We ran r2SCAN on r2SCAN+rVV10 geometries on a free-standing (010) film of 6 cation layers cut from polar orthorhombic (Pca21) HfO2 (polar axis c, 2×1 cell, bare, doped with 2 Y for Hf and 1 O vacancy per 53 Å² cell, dopants in the second cation layer at the face with the higher vacuum level before doping) (remark: not checked against measurements) and found that its doping reaction energy (reactant: bixbyite Y₂O₃, by-product: monoclinic HfO₂) is -0.234 eV per Y and its doping-induced change in the work function difference between faces (initially higher vacuum-level face minus initially lower) is -0.49 eV.

When a slab model of the tetragonal Hf₀.₅Zr₀.₅O₂ (101) surface (P42/nmc, free-standing, 6 cation layers) (indexed on a 3.6 × 3.6 × 5.2 Å cell, Hf and Zr in alternate planes, 1×2 cell, bare, doped with 2 Y for Hf and 1 O vacancy per 90 Å² cell, dopants in the second cation layer at the face with the lower vacuum level before doping) is calculated with LDA on r2SCAN+rVV10 geometries (remark: not checked against measurements), the doping reaction energy (reactant: bixbyite Y₂O₃, by-product: monoclinic HfO₂) is -0.590 eV per Y and the doping-induced change in the work function difference between faces (initially higher vacuum-level face minus initially lower) is 0.29 eV.

We ran one-shot HSE06 on r2SCAN+rVV10 orbitals and geometries on a vacuum-separated ZrO₂ (010) slab containing 6 cation planes and constructed from the non-centrosymmetric orthorhombic structure (space group Pca2_1) (2×1 surface cell, polar axis c, bare, 2 Y on the Zr sublattice and 1 O vacancy per 54 Å² cell, defects in the middle layers) (remark: not checked against measurements; the doped film is only metastable; includes a rearrangement of a face) and found that its doping reaction energy (reactant: bixbyite Y₂O₃, by-product: monoclinic ZrO₂) is -0.182 eV per Y.